DFT results

According to r2SCAN+rVV10, a single Co adatom on Ta(110) (remark: this method missed its lab check on metal adatoms; functionals disagree on its spin) has an adatom binding energy relative to the free atom (negative = bound) of -4.680 eV.
According to GGA-PBEsol, a single Zn adatom on a pseudomorphic Zn monolayer on Cu(111) (remark: the same calculation in r2SCAN+rVV10 missed its lab check on metal adatoms; the added element's arrangement is assumed) has an adatom binding energy relative to the free atom (negative = bound) of -0.547 eV.
According to GGA-PBEsol, a single Sb adatom on Mo(110) (remark: not checked against measurements) has an adatom binding energy relative to the free atom (negative = bound) of -5.029 eV.
According to GGA-PBEsol, a single W adatom on one pseudomorphic layer of Re grown on Ru(0001) (remark: the same calculation in r2SCAN+rVV10 missed its lab check on metal adatoms; the added element's arrangement is assumed) has an adatom binding energy relative to the free atom (negative = bound) of -7.654 eV.